Cr5Au3 [No. 123] | PBEsol+SOC | magnitude of the largest atomic orbital magnetic moment 0.016 μ_B